{"formula": "amorphous MoO3 with 4.1 OH per nm² (a model of molybdenum's native oxide) versus methylated amorphous SiO2 (a model of SiOCH), with 2.8 Si-CH3 and 1.4 OH per nm²", "case": "initial uptake of bis(ethylcyclopentadienyl)ruthenium with no inhibitor, precursor partial pressure 10 Pa", "xc": "transition-state theory on HSE06-D3(BJ)//r²SCAN+rVV10 (no better than guessing on published processes)", "remark": "r2SCAN+rVV10 missed its lab check on sticking probabilities; first steps on ideal surfaces, not a film's selectivity; one patch of a glass that a learned potential made; the slab may have a lower form; this approach missed its lab check on selectivity; uptake on SiOCH may be too high", "log10 of the uptake rate on oxidised Mo over that on SiOCH (350 °C)": 10.6}